Simulation summary

According to GAM, CoRu5Nb3Ta (Cm, #8) (remark: doubtful: it includes the strain energy of another functional's geometry) has a ΔEf of -0.2 eV/atom. According to RPA@PBEsol, TiTaP2 (Pc, #7) (remark: doubtful: it includes the strain energy of another functional's geometry) has a ΔEf of -1.0 eV/atom. According to rev-vdW-DF2, Ga4Te2SeS (Pm, #6) has a ΔEf of -0.5 eV/atom. According to hybrid DFT (HSE06), LiOsF6 (R-3) has a ΔEf of -2.3 eV/atom. At the r²SCAN+SOC level, Zn2HgS3 (P3m1, #156) (remark: doubtful: it includes the strain energy of another functional's geometry) shows a ΔEf of -0.7 eV/atom. At the DFT (r2SCAN) level, In2Al3PAs4 (Cm) shows a ΔEf of -0.5 eV/atom. According to WC, K2SrSnBr6 (R3) (remark: doubtful: it includes the strain energy of another functional's geometry) has a ΔEf of -1.7 eV/atom. According to hybrid DFT (HSE06), InRbSeS (P2/m, #10) has a ΔEf of -0.9 eV/atom.